At the HISS level, CaIrO3-type MgSiO3 ([010], [100] shear strain component = +1.12%) shows a theoretical band gap of 8.6 eV. When unstrained MgSiO3 (enstatite, Pbca) is measured, the band gap is 8.8 eV (300 K, normal-incidence specular reflectance).
At the GGA-PBEsol level, Ag2CdI4 (P-42m) shows a volume of 36 Å³/atom.
According to HSE, WC-type TaC (P-6m2) has a density of states within about 0.2 eV of the Fermi level of 0.659 states/eV per atom and a mean Fermi velocity of 4.432 10⁵ m/s.
At the TM level, cubic NiCuTe (F-43m) (at 20 GPa) shows a density of states within about 0.2 eV of the Fermi level of 0.406 states/eV per atom and a mean Fermi velocity of 7.407 10⁵ m/s.
At the r²SCAN+D3(BJ) level, tetragonal Fr4Na4Te3Se (I4mm) shows a volume of 39 Å³/atom.
At the PBE0-1/3 level, hexagonal Mg5HgO6 (P-6m2) shows a theoretical smallest direct gap of 2.427 eV.
According to r²SCAN, Ba2Fe2Rh2BiAs3 (C2) has a lowest optical phonon at the zone centre (negative if imaginary) of 62.19 cm⁻¹.
At the AM05 level, orthorhombic HfV3O8 (Immm) (remark: doubtful: it includes the strain energy of another functional's geometry) shows an energy of mixing from VO2 and HfO2 in the P42/mnm structure of 68.01 meV/atom.